Simulation summary

Crystal	Symmetry	Case	Theory	Remark	Result
ligand redistribution HfH2(CH3O)2(g) + AlH3(g) → HfH3(CH3O)(g) + AlH2(CH3O)(g)	-	-	ωB97X-D3(BJ)	-	activation entropy at 298 K and 1 bar relative to the separated reactants on the singlet surface -174.3 J/(mol K); ZPE(TS) − ΣZPE(isolated reactants) for the singlet path 15.0 kJ/mol
the gas-phase reaction Hf(CH3O)3Cp + Si(OH)2(OSiH3)2 → Hf(OSi(OH)(OSiH3)2)(CH3O)2Cp + CH3OH	-	second reactant: a molecular model of a geminal silanol; surface modeled: silica	ωB97X-D3(BJ)	-	entropy of reaction at 298 K and 1 bar -49.1 J/(mol K)
In at a Σ = 13 (431)[-111] symmetric tilt GB in face-centred cubic Cu	-	A = 0.98 nm² per solute	r2SCAN	not checked against measurements	energy change on moving the solute from a substitutional site in bulk Cu to the free-surface site where cleavage leaves it -1.23 eV
the reaction CH3OH* → CH3O* + H* on Ru(0001) precovered with 2.5 acac per nm²	-	1.59 nm² cell, acac: acetylacetonate	harmonic transition-state theory on RPBE//rev-vdW-DF2	any barrier to entering the layer is left out	log10(reaction probability per collision from the gas) at 300 °C, site blocking by the layer ignored -16.9
phosphosilicate glass (PSG) with P:Si = 1:8 (Si32P4O74 model)	-	reaction Si-O + H2S → Si-SH + H-O of one molecule with one Si-O bond, for one representative 1.62 Å Si–O bond, attacked Si coordinated by 4 O, leaving O by 2 Si, Si–O–Si angle 141°	r2SCAN on r2SCAN+rVV10 geometries	the same calculation in r2SCAN+rVV10 missed its lab check on reaction energies; the glass is a bond-switching model; other bonds change too	reaction energy ΔE referenced to the isolated molecule and the bare glass, negative if favorable 1.92 eV
H-covered Ge(100)-p(2×1) with all dimers doubly occupied (one H per dimer Ge)	-	Mo atom (in Cl2MoO2; bonded to 2 O and 2 Cl, and to Ge of the surface) of reacted MoO2Cl2 (inserted into a surface Ge-Ge bond), surface coverage 0.78 nm⁻²	r2SCAN ΔSCF on r2SCAN+rVV10 geometries	not checked against measurements; other products may be lower; less sure for a transition metal in a compound	initial-state contribution to the Mo 3d5/2 core-level shift relative to Mo bonded to 2 O and 2 Cl in gas-phase MoO2Cl2 -0.83 eV
HfO2 (polar orthorhombic Pca2₁) doped with Gd on 12.5% of the cation sublattice and charge-balanced by vacancies on 3.12% of O sites	-	(001) epitaxial film, -2% biaxial strain, alloy modeled by one Hf28Gd4O62 SQS, polarization reversal of 32 formula units along the lowest path found without constraints	r2SCAN+rVV10	not checked against measurements; the saddle is unconfirmed	ferroelectric switching barrier 42.7 meV per formula unit
single Ag atom adsorbed on the Au(111) surface at a biaxial tensile strain of 3%	-	-	r2SCAN+rVV10	-	minimum adatom–Au distance at the TS of the lowest-barrier hop 2.64 Å; saddle-point height over the outermost atom of the clean surface, lowest-energy hopping path 1.93 Å; Bader charge at the saddle point of the lowest-barrier hop 0.24 e; adatom local spin magnetic moment, magnitude, by Hirshfeld analysis at the saddle of the minimum-barrier hop 0.00 μB
interstitial H in amorphous Ga-Sn-Zn oxide (Ga:Sn:Zn = 1:2:4)	-	mean over sites	HSE06	a learned potential made the glass; probably too shallow; leaves out levels buried in the valence band, so may be too shallow	E_KS − E_CBM for the occupied H level, q = -1 -2.03 eV
a-Si3N4 with 4.3 NH2 sites/nm² and 4.3 NH sites/nm²	-	band of the N-H stretch of NH bonded to two Si (one mode per cell) at the reacting site before the step N-H* + Hf(NMe2)4 → N-Hf(NMe2)3* + HNMe2, cell area 1.2 nm²	rev-vdW-DF2	one small patch, and a learned potential made the glass	average length of the stretching bonds 1.021 Å
gaseous Nb(vinyl)Cl4	-	name: tetrachloro(vinyl)niobium	binary-encounter-Bethe (BEB) theory on G0W0 levels//ωB97X-D3(BJ)	not checked against measurements	k_iz (Maxwellian, T_e = 2 eV) 4.7e-16 m³/s; k_iz (Maxwellian, T_e = 3 eV) 4.5e-15 m³/s; k_iz (Maxwellian, T_e = 5 eV) 3.2e-14 m³/s; k_iz (Maxwellian, T_e = 10 eV) 1.7e-13 m³/s
H_i near the SiO2/Si-strained Si0.75Ge0.25(110) interface	-	in Si0.75Ge0.25, 9.5 Å from interface 2, bonds to 2 Si in charge state +1, to 1 Si in charge state -1	HSE06	one site in one model; this method missed its lab check	isotropic 29Si hyperfine parameter at the most spin-polarized atom in charge state 0 -127.2 MHz
CH3CH2O on Mo(110) in the presence of preadsorbed EtCp (2.3 ligands/nm²)	-	surface cell area 1.75 nm²	optB88-vdW//rev-vdW-DF2	the same calculation in rev-vdW-DF2 missed its lab check on clean surfaces	ΔE_form with CH4, H2O and H2 gases as the energy reference -0.08 eV
atomic I adsorbed on Si-terminated C54-TiSi2(111) precovered with 5.9 I per nm²	-	1.36 nm² cell	r2SCAN+rVV10//rev-vdW-DF2	the same calculation in rev-vdW-DF2 missed its lab check on clean surfaces; the surface itself rearranges; the layer has a lower arrangement that the search missed	adsorption energy (negative values indicate binding) -2.04 eV; E_ads − E_ads(clean surface), positive if weaker 0.41 eV
tetragonal perovskite barium titanate	-	Bi_Ba center	r2SCAN	the perfect host is probably unstable at 0 K	QTAIM charge of the Bi atom with the defect in the +1 charge state 1.96 e
ordered Mg0.5Zn0.5Se	P-4m2	Re_Mg center, alloy with ordered site occupancies	r2SCAN+rVV10	-	shortest Re–Se bond length, q = 0 2.45 Å; Re dopant offset from the lattice site at q = 0 0.07 Å
Sc-doped tetragonal (P42/nmc) Hf0.25Zr0.75O2 with Sc on 6.25% of cation sites and compensating vacancies on 1.56% of O sites	-	0 GPa, Zr23Hf7Sc2O63 quasirandom supercell, single configuration	r2SCAN+rVV10	this method missed its lab check	energy above the polar orthorhombic phase (Pca2_1) 19.5 meV per formula unit
orthorhombic (Pca2_1) Hf0.5Zr0.5O2(001) ferroelectric capacitor with Mo(110) electrodes at zero bias	-	8 cation planes thick, ordered alloy, bcc Mo strained to fit the film, single domain, polarization counted from cubic fluorite, with Si in place of all the outermost cations at its top interface, polarized toward the top interface	TASK on r2SCAN+rVV10 geometries	not checked against measurements; an interface reacted	normal component of the electric field within the film (negative if directed against the polarisation) -3.5 MV/cm
gas-phase ion-pair formation e⁻ + NbCl4(OiPr) → NbCl3(OiPr)⁺ + Cl⁻ + e⁻	-	-	ωB97M-V//ωB97X-D3(BJ)	not checked against measurements	thermochemical threshold at 0 K 6.45 eV
RhAl (rhodium aluminide)	Pm-3m	Nb diffusion by exchange with a vacancy, Al sublattice, paired with V_Al, rich limits at the elemental references or the onset of spontaneous vacancy formation, other compounds not considered	RPBE on r2SCAN geometries	the same calculation in r2SCAN missed its lab check; diffusion in real samples may be far faster	diffusion activation energy at the equilibrium vacancy concentration under Rh-rich conditions 2.61 eV; diffusion activation energy at the equilibrium vacancy concentration under Al-rich conditions 4.20 eV
the gas-phase oxidative addition RhH(PF3)3 + SiH2Cl2 → RhH2(SiHCl2)(PF3)3	-	-	r2SCAN-D4//ωB97X-D3(BJ)	the same calculation in ωB97M-V missed its lab check on transition metals' reaction enthalpies	enthalpy change of the reaction at 298 K -112.3 kJ/mol
polar orthorhombic (Pca21) HfO2 with uncompensated vacancies on 3.12% of the O sites	-	(111) film at +2% biaxial strain, Hf32O62 cell, uniform polarization reversal with oxygen crossing the cation planes, through Pbcm	PBEsol	not checked against measurements	ferroelectric switching barrier 168.4 meV per formula unit; energy offset of the reversed-polarization state from the starting state, without dopant migration 0.0 meV per formula unit; spontaneous polarisation along c, taken as half the switched charge 69.7 μC/cm2
ZB indium phosphide	-	Si_In-H_i, charge +1, spin 1/2, about C3v symmetry, nucleus: P with 1 H at 1.58 Å and 3 In at 2.55 Å, with the most spin	DD-PBE0 on HSE06 geometries	this charge is never the stable one	net unpaired spin inside the atomic Voronoi polyhedron 0.287 electrons
H-terminated Si(001)-(2×1) under −1.5% biaxial strain	-	neutral In atom on Si's site, 2.29 nm² supercell	r2SCAN+rVV10	its k-points omit Γ, so the gap may be too wide	highest occupied level of the slab (with In in the third atomic layer (between the dimer rows), relative to vacuum) -4.98 eV; lowest unoccupied level of the slab (with In in the third atomic layer (between the dimer rows), relative to vacuum) -4.77 eV; highest occupied level of the slab (with In in the third atomic layer (under a dimer row), relative to vacuum) -5.03 eV; lowest unoccupied level of the slab (with In in the third atomic layer (under a dimer row), relative to vacuum) -4.82 eV
diffusion of F through the fcc Ir lattice	-	-	RPBE	the same calculation in r2SCAN missed its lab check	migration energy of the F–vacancy pair on Ir sites 2.50 eV; ΔE_m, F interstitial 1.27 eV
clean (110) surface of tantalum	-	Si atom (bonded to 3 C and Cl) of intact adsorbed SiMe3Cl, surface coverage 0.81 nm⁻²	r2SCAN on r2SCAN+rVV10 geometries	at best metastable, as a reacted form is lower	ground-state QTAIM charge of Si 2.73 e
partially Cl-exchanged GaN(10-10) (2.0 NH2 per nm² replaced by Cl), originally with one NH2 on each top Ga and one H on each top N	-	reaction NH2(surface) + HCl(g) → Cl(surface) + NH3(g), 0.99 nm² surface cell	rev-vdW-DF2//r2SCAN+rVV10	not checked against measurements	average ΔE of reaction over the coverage range from zero to the present coverage -1.10 eV; mean ΔE_rxn from 1.0 nm⁻² up to this coverage -1.10 eV
NbAl3 (niobium trialuminide)	I4/mmm	Cl diffusing interstitially, highest saddle point for 3D diffusion, Cl coordinated by 3 Al and 2 Nb, host Al displaced from lattice sites	r2SCAN	-	shortest Cl-Al interatomic distance 2.07 Å; shortest Cl-Nb interatomic distance 2.34 Å; off-center displacement of Cl from the vacancy at the nearest ideal Al site 1.07 Å; jump length λ of the chlorine atom 1.58 Å
initially bare TiN(100), then modified (added O: 16.8 per nm²)	-	recoil ejection of O from the surface, kick along the outward normal to the O atom, which has 2 O-Ti bonds to the surface and lies 3.24 Å below the highest atom, 0.71 nm² cell at 0 K	r2SCAN	not checked against measurements	energy required to fully detach neutral O without re-optimisation of any atomic positions 8.65 eV
Ti (titanium)	P6_3/mmc	Ru diffusion by exchange with a vacancy, occupying the Ti lattice site, associated with a missing Ti atom	RPBE on r2SCAN geometries	not checked against measurements	E_b(solute–vacancy), with E_b > 0 for attraction 0.21 eV
TaCl5 adsorbed on α-cristobalite SiO2(101) with 4.9 F per nm²	-	intact molecule, surface coverage 0.61 nm^-2	ωB97M-V//r2SCAN+rVV10	not checked against measurements	E_ads (negative for stable adsorption) -0.61 eV
SiCl2SiCl3 adsorbed on Si-terminated tetragonal WSi2(112) precovered with 4.8 N per nm²	-	1.24 nm² cell	rev-vdW-DF2	the surface itself rearranges; the layer rearranges into a lower form than its reference	net adsorbate charge (Bader partitioning of the electron density) -0.23 e; adsorption-induced work function shift Δφ 0.40 eV; ω_max of the adsorbate (harmonic) 571 cm⁻¹